Computed values

amorphous SiO2 with a surface OH concentration of 4.1 per nm², reaction O-H* + O-HfCl3* → (O)2HfCl2* + HCl (later ligand exchange; following O-H* + HfCl4 → O-HfCl3* + HCl; the grafted Hf is bonded to one O and one OH of the surface), in-plane supercell area 1.45 nm² by r2SCAN+rVV10 (remark: one patch of a glass that a learned potential made) => zero-point correction to the activation barrier -0.13 eV, zero-point correction to the reaction energy (to the separated products) -0.17 eV
F/Si0.5Ge0.5(100)-(2×1) at a coverage of one F on each dimer atom, etch step (*Ge)(*GeF)(*Si)SiF + HF(g) → (*Ge)(*GeF)SiF2 + *SiH (HF breaking the Si-Si back bond), reacting Si initially bonded to F (1.59 Å), Si (2.35 Å), Ge (2.39 Å) and Ge (2.47 Å), breaking the 2.35 Å bond, cell area 1.22 nm² by r2SCAN+rVV10 (remark: one random arrangement of the alloy) => zero-point correction to the activation barrier (from the adsorbed state) -0.10 eV, zero-point correction to the transition-state energy (relative to the separated reactants) -0.03 eV, zero-point correction to the adsorption energy before reaction 0.07 eV, zero-point correction to the reaction energy (from the separated reactants to the product) 0.03 eV
Si(111), with one F on each top Si atom, etch step (*Si)3SiF + HCl(g) → (*Si)2SiClF + *SiH (HCl breaking the Si-Si back bond), 1.15 nm² cell by r2SCAN+rVV10 => zero-point correction to the activation barrier (from the adsorbed state) -0.08 eV, zero-point correction to the transition-state energy (relative to the separated reactants) -0.06 eV, zero-point correction to the adsorption energy before reaction 0.02 eV, zero-point correction to the reaction energy (from the separated reactants to the product) 0.06 eV